DFT results

Calculations on interstitial Os in NbC (Fm-3m) with PBEsol on r2SCAN geometries (remark: not checked against measurements; the ideal crystal is unstable in this method) yield a solution energy (against bulk Os) of 9.12 eV.
Calculations on a Mn-for-Ir substitution (Mn_{Ir}) in IrO2 (P42/mnm) with optB86b-vdW on r2SCAN geometries (remark: not checked against measurements) yield a solution energy (against bulk Mn and bulk Ir) of -2.54 eV.
With PBEsol on rescaled r2SCAN geometries, we obtain for the C interstitial (C_{i}) in NiSi2 (Fm-3m) (energetically preferred site, surrounded by 3 Si and 1 Ni, C chemical potential from diamond) (remark: not checked against measurements) a solution energy (without zero-point energy) of 3.40 eV.
With PBEsol on r2SCAN geometries, we obtain for a Hf-for-Al substitution (Hf_{Al}) in RuAl (Pm-3m) (remark: not checked against measurements) a solution energy (against bulk Hf and bulk Al) of -0.27 eV.
Calculations on a Re-for-Cu substitution (Re_{Cu}) in CuAl2 (I4/mcm) (Δμ_i ≤ 0 and vacancy E_f ≥ 0 as the only bounds on the rich limits, no limits from other compounds) with PBEsol on r2SCAN geometries (remark: not checked against measurements) yield a solution energy (Cu-rich, Re from bulk Re) of 0.64 eV and a solution energy (Al-rich, Re from bulk Re) of 0.12 eV.
Calculations on interstitially incorporated Sn in amorphous Ta2N (relaxed from the largest voids, site-averaged) with r2SCAN meta-GGA (remark: not checked against measurements; a learned potential made the glass; an estimate, as the glass settled further at some sites) yield a solution energy (against bulk Sn) of 1.24 eV.
Calculations on a K-for-Mo substitution (K_{Mo}) in MoC (P-6m2) with RPBE on r2SCAN geometries (remark: not checked against measurements) yield a solution energy (against bulk K and bulk Mo) of 10.10 eV.
With optB86b-vdW on r2SCAN geometries, we obtain for the Ta interstitial (Ta_{i}) in ZrB2 (P6/mmm) (remark: not checked against measurements; may not be converged with the cell's size) a solution energy (against bulk Ta) of 13.03 eV.
With PBEsol on rescaled r2SCAN geometries, we obtain for the I interstitial (I_{i}) in CoSi (P213) (preferred site: substitutional I_Si with a Si_Co antisite and an off-lattice Co, nearest neighbours of I: 6 Co, 7 Si, I supplied by HI, H2 as by-product) (remark: not checked against measurements; the small cell strains the interstitial, raising its energy) a solution energy (without zero-point energy) of 11.20 eV and a solution energy (with zero-point energy from r2SCAN) of 11.23 eV.
Calculations on a Bi-for-Ti substitution (Bi_{Ti}) in TiAlN2 (I41/amd) (atomically ordered alloy) with r2SCAN meta-GGA (remark: not checked against measurements) yield a solution energy (against bulk Bi and bulk Ti) of 10.27 eV.
Calculations on a Li-for-Al substitution (Li_{Al}) in Ni2Al3 (P-3m1) (lowest-energy inequivalent site) with PBEsol on r2SCAN geometries (remark: not checked against measurements) yield a solution energy (against bulk Li and bulk Al) of 1.39 eV.
With optB86b-vdW on r2SCAN geometries, we obtain for Li on W's site in W2C (P-31m) (rich limits set by the pure elements or spontaneous vacancies, ignoring other compounds) (remark: not checked against measurements) a solution energy (W-rich, Li from bulk Li) of -0.04 eV and a solution energy (C-rich, Li from bulk Li) of -0.12 eV.
With r2SCAN meta-GGA, we obtain for O trapped at a vacancy of Nb in NbB2 (P6/mmm) (O next to 2 B, including the vacancy's formation, O taken from O2 gas, removed Nb referred to the pure element) (remark: not checked against measurements; the real crystal is probably full of vacancies, unlike this ideal one) a solution energy (without zero-point energy) of 1.76 eV and a solution energy (with zero-point energy) of 1.82 eV.
Calculations on interstitial F in Nb4N3 (I4/mmm) (most stable site, F takes a site of N and pushes that atom out, F next to 6 Nb and 6 N, host N displaced off the lattice sites, F taken from HF with release of H2) with r2SCAN meta-GGA (remark: not checked against measurements; the lowest interstitial has a host atom off its site, which may take a high barrier to reach) yield a solution energy (without zero-point energy) of 1.67 eV and a solution energy (with zero-point energy) of 1.60 eV.
Calculations on Rh on V's site in VN (P-6m2) (rich limits set by the pure elements or spontaneous vacancies, ignoring other compounds) with optB86b-vdW on r2SCAN geometries (remark: not checked against measurements) yield a solution energy (V-rich, Rh from bulk Rh) of 4.52 eV and a solution energy (N-rich, Rh from bulk Rh) of 1.79 eV.
With RPBE on r2SCAN geometries, we obtain for a Zr-for-Al substitution (Zr_{Al}) in V2AlC (P63/mmc) (remark: not checked against measurements) a solution energy (against bulk Zr and bulk Al) of 1.00 eV.
Calculations on interstitially incorporated Ir in amorphous LaAlO3 (+3 charge state, Fermi level at the middle of the gap, averaged over supercells using the most stable site in each) with HSE06 on r2SCAN geometries (remark: not checked against measurements; a learned potential made the glass) yield a solution energy (against a free Ir atom) of -2.98 eV.
Calculations on C trapped at a vacancy of N in Ta4N3 (I4/mmm) (the lowest of the inequivalent N sites, C coordinated by 6 Ta, vacancy formation included, C supplied by CH4 releasing H2, removed N to the pure element) with r2SCAN+rVV10 on rescaled r2SCAN geometries (remark: not checked against measurements) yield a solution energy (without zero-point energy) of 2.23 eV and a solution energy (with zero-point energy from r2SCAN) of 1.69 eV.
Calculations on Ag_i in Si-rich a-SiN:H with 13 at.% H (-1 charge state, Fermi level at the middle of the gap, averaged over supercells using the most stable site in each) with DD-PBE0 on r2SCAN geometries (remark: not checked against measurements; the glass is a bond-switching model) yield a solution energy (against a free Ag atom) of -0.64 eV.
Calculations on a Hf-for-W substitution (Hf_{W}) in WN (Pm-3m) with RPBE on r2SCAN geometries (remark: not checked against measurements) yield a solution energy (against bulk Hf and bulk W) of -0.93 eV.
With HSE06 on r2SCAN geometries, we obtain for interstitially incorporated Ru in amorphous TiSi2O6 (+1 charge state, Fermi level at the middle of the gap, averaged over supercells using the most stable site in each) (remark: not checked against measurements; a learned potential made the glass; charge or spin leaves the guest in some cells) a solution energy (against a free Ru atom) of -3.31 eV.
Calculations on a Sc-for-Pd substitution (Sc_{Pd}) in Pd2Si (P-62m) (lowest-energy inequivalent site) with r2SCAN meta-GGA (remark: not checked against measurements) yield a solution energy (against bulk Sc and bulk Pd) of -0.84 eV.
With PBEsol on r2SCAN geometries, we obtain for Ga on Si's site in TaSi2 (P6222) (remark: not checked against measurements) a solution energy (against bulk Ga and bulk Si) of 0.45 eV.
With PBEsol on r2SCAN geometries, we obtain for the Ga interstitial (Ga_{i}) in HfC (Fm-3m) (remark: not checked against measurements) a solution energy (against bulk Ga) of 6.98 eV.